According to PBE0-D3(BJ) on r2SCAN+rVV10 geometries, one Cl2 molecule in low-k organosilicate glass (SiCOH) with a 1:1 CH3:Si ratio (Si22C22O33H66 supercell) (at one cell's bottleneck, centred 2.22 Å from the nearest atom of the undisturbed glass, closest contact Cl to H 2.73 Å) (remark: not checked against measurements; the glass is a bond-switching model; for the intact gas, which may also react with the glass; what the saddle joins is unconfirmed; the barrier is only a lower bound for its path; a lower path may be missing) has an activation energy of permeability (peak of the lowest-barrier path across the glass, gas-phase reference) of 0.09 eV and an ETS − E_min for diffusion (TS: highest point of the easiest path through the glass, min: lowest-energy site) of 0.37 eV. At the HSE06 on r2SCAN geometries level, a Ga atom (bonded to 4 O; 3.75 Å from the defect) at two interstitial H from a split H2 (charge 0; as one H on metal and a hydroxyl; the metals nearest to either H are Zn at 1.6 Å, Zn at 1.9 Å, Ga at 2.3 Å, Zn at 2.5 Å and In at 2.7 Å) in non-crystalline In–Ga–Zn oxide with [In]:[Ga]:[Zn] = 3:1:2 (remark: such values missed their lab check; a learned potential made the glass; includes a lasting rearrangement of the glass) shows a nuclear quadrupole coupling constant C_Q of ⁷¹Ga of 11.9 MHz. At the optB88-vdW//rev-vdW-DF2 level, an adlayer of cod on Al/Cu-terminated θ-CuAl2(101) (1.88 nm² cell, cod: 1,5-cyclooctadiene) (remark: not checked against measurements; lies above a mixture of thinner and denser layers in rev-vdW-DF2) shows an average E_ads at 1.1 adsorbates/nm², negative for exothermic adsorption of -0.70 eV and an average E_ads at 2.7 adsorbates/nm², negative for exothermic adsorption of -0.73 eV. According to r2SCAN with HSE06 band edges, interstitial Ni in α-quartz GeO2 [P3121] (remark: a lower state may be missing; less sure for a partly filled d or f shell; the host's gap may be too narrow) has a (0/+) CTL above the VBM of 4.71 eV and a (0/+) CTL below the CBM of 0.78 eV.